Computed values

AlMe3 adsorbed on zinc-blende ZnS(110), with one H2S for each top Zn, a third of them split into SH and H, coverage 0.82 per nm², intact by r2SCAN+rVV10 in VASP (remark: not checked against measurements) -> adsorption energy referenced to half a gas-phase Al2Me6 dimer -0.41 eV
AlMe3 adsorbed on bare tetragonal SrTiO3(001), TiO2-ended, non-dissociative adsorption, θ = 0.83 nm⁻² by rev-vdW-DF2//r2SCAN+rVV10 (remark: not checked against measurements; the real surface's reconstruction is left out; at best metastable, as a reacted form is lower in r2SCAN+rVV10) -> adsorption energy referenced to half a gas-phase Al2Me6 dimer -1.59 eV
AlMe2Cl adsorbed on amorphous SiO2 with 4.1 F per nm², non-dissociative adsorption, θ = 0.69 nm⁻² by HSE06-D3//r2SCAN+rVV10 (remark: not checked against measurements; one small patch, and a learned potential made the glass; the surface is metastable, as it has a lower form; at best metastable, as a reacted form is lower in r2SCAN+rVV10) -> adsorption energy relative to ½ [AlMe2Cl]2 -0.03 eV
one He atom interacting with a free-standing 1H-WS2 monolayer containing one V_S on its top face by RPBE-D3(0) on r2SCAN+rVV10 geometries (remark: r2SCAN+rVV10 missed its lab check on the few such cases measured) -> adsorption energy (in its physisorption well on the upper side, negative if bound) -0.043 eV
AlCl3 adsorbed on Si(111), with one Cl on each top Si atom, coverage 0.87 per nm², intact by rev-vdW-DF2//r2SCAN+rVV10 (remark: not checked against measurements) -> adsorption energy with respect to 1/2 Al2Cl6(g) 0.31 eV
AlCl3 adsorbed on fluorinated MgO(111), with 13.1 bridging F per nm², non-dissociative adsorption, θ = 1.09 nm⁻² by r2SCAN+rVV10 (remark: not checked against measurements) -> adsorption energy with respect to 1/2 Al2Cl6(g) 0.10 eV
isolated Ne atom on suspended monolayer h-BN with one B monovacancy by HSE06-D3(BJ) on r2SCAN+rVV10 geometries (remark: r2SCAN+rVV10 missed its lab check on the few such cases measured) -> ΔE_ads in the physisorption well (negative when bound) -0.029 eV
atomic Cl on the stepped Ir(211) surface, Cl at its most stable site, 1.4 atoms/nm² by BEEF-vdW on rescaled rev-vdW-DF2 geometries (remark: the same calculation in rev-vdW-DF2 missed its lab check on pure metals) -> adsorption energy (Cl taken from gaseous HCl minus ½ H2, negative if exothermic) -1.47 eV
H* on Al/Ir-terminated IrAl(110), H at its most stable site, 2.0 atoms/nm² by rev-vdW-DF2 (remark: this method missed its lab check on pure metals) -> ΔE_H = E(H*) − E(*) − ½ E(H2, gas) -0.60 eV
adatom of phosphorus on the (110)-oriented tungsten surface, P at its most stable site, 1.8 atoms/nm² by rev-vdW-DF2 (remark: this method missed its lab check on pure metals) -> adsorption energy of P relative to gas-phase PH3 − 3/2 H2 (negative = exothermic) -2.65 eV
Me2AlCl on bare Ru(10-10), non-dissociative adsorption, θ = 1.09 nm⁻² by r2SCAN+rVV10 (remark: this method missed its lab check; at best metastable, as a reacted form is lower in r2SCAN+rVV10) -> adsorption energy relative to ½ [AlMe2Cl]2 -2.37 eV
isolated Cl2 molecule on unsupported graphene with a V6 pore (one hexagon removed) lined by 6 N atoms in place of C by RPBE-D3(0) on r2SCAN+rVV10 geometries (remark: r2SCAN+rVV10 missed its lab check on the few such cases measured) -> ΔE_ads in the physisorption well (negative when bound) -0.310 eV, potential energy at the intrapore minimum (free-gas limit taken as zero) 0.526 eV
atomic H on the Nb(110) surface, 1.6 H atoms/nm², most stable site by RPBE on rescaled rev-vdW-DF2 geometries (remark: the same calculation in rev-vdW-DF2 missed its lab check on pure metals) -> ΔE_H = E(H*) − E(*) − ½ E(H2, gas) -0.80 eV
one HF molecule on free-standing monolayer h-BN with a divacancy by RPBE-D3(0) on r2SCAN+rVV10 geometries (remark: r2SCAN+rVV10 missed its lab check on the few such cases measured; the molecule can also react with the sheet) -> ΔE_ads in the physisorption well (negative when bound) -0.310 eV
clean (2×2)-reconstructed GaN(000-1) with gallium adatoms, reaction GaCH3(g) → GaCH3* (adsorption of a growth species), lateral cell area of 1.05 nm² by rev-vdW-DF2//r2SCAN+rVV10 (remark: not checked against measurements; a bond of the slab itself opens; includes a rearrangement of the surface) -> E_ads (negative for exothermic adsorption) -3.15 eV
AlMe2Cl adsorbed on fluorinated wurtzite ZnO(10-10), with 11.9 F per nm², coverage 0.75 per nm², intact by r2SCAN+rVV10 (remark: not checked against measurements; the surface is metastable, as it has a lower form; at best metastable, as a reacted form is lower in r2SCAN+rVV10; a bond of the surface opens) -> adsorption energy relative to ½ [AlMe2Cl]2 -1.33 eV
AlMe2Cl adsorbed on AlN(10-10), with one OH on each top Al and one H on each top N, non-dissociative adsorption, θ = 1.08 nm⁻² by rev-vdW-DF2//r2SCAN+rVV10 (remark: not checked against measurements; the surface is metastable, as it has a lower form) -> adsorption energy relative to ½ [AlMe2Cl]2 -0.93 eV
atomic F on the Si-terminated tetragonal WSi2(112) surface, 1.2 F atoms/nm², most stable site by rev-vdW-DF2 (remark: this method missed its lab check on pure metals) -> adsorption energy (F taken from gaseous HF minus ½ H2, negative if exothermic) -1.82 eV
atomic N on the Ta(110) surface, 1.6 N atoms/nm², most stable site by RPBE on rescaled rev-vdW-DF2 geometries (remark: the same calculation in rev-vdW-DF2 missed its lab check on pure metals) -> adsorption energy of N relative to gas-phase NH3 − 3/2 H2 (negative = exothermic) -1.72 eV
adatom of hydrogen on the (111)-oriented platinum surface, H at its most stable site, 2.1 atoms/nm² by rev-vdW-DF2 (remark: this method missed its lab check on pure metals) -> ΔE_H = E(H*) − E(*) − ½ E(H2, gas) -0.50 eV
H-capped (2×2) GaP(001), reaction GaCH3(g) → GaCH3* (adsorption of a growth species), one H on each dimer, 1.18 nm² cell by r2SCAN+rVV10 (remark: not checked against measurements) -> adsorption energy (negative if bound) -0.91 eV
P* on Al-terminated Al3Ta(110), P at its most stable site, 1.4 atoms/nm² by BEEF-vdW on rescaled rev-vdW-DF2 geometries (remark: the same calculation in rev-vdW-DF2 missed its lab check on pure metals) -> adsorption energy of P relative to gas-phase PH3 − 3/2 H2 (negative = exothermic) -0.84 eV
AlMe3 adsorbed on fluorinated α-Al2O3(0001), with 5.1 terminal F and 5.1 bridging F per nm², non-dissociative adsorption, θ = 0.73 nm⁻² by ωB97M-V//r2SCAN+rVV10 (remark: not checked against measurements; partly dissociated, with a bond stretched by over 18%; at best metastable, as a reacted form is lower in r2SCAN+rVV10) -> adsorption energy referenced to half a gas-phase Al2Me6 dimer -1.21 eV
AlMe2Cl/Ge(111):Cl with one Cl on every top Ge atom, non-dissociative adsorption, θ = 0.80 nm⁻² by ωB97M-V//r2SCAN+rVV10 (remark: not checked against measurements) -> adsorption energy relative to ½ [AlMe2Cl]2 0.28 eV